Computed values

[HSE06@PBE] Ag6AsPS6 [R3], P = 0.5 GPa: computed electronic band gap = 1.90 eV
[PBEsol] Zr3AlO [Cmcm], +0.5% isotropic strain within the (001) plane: computed electronic band gap = 0.00 eV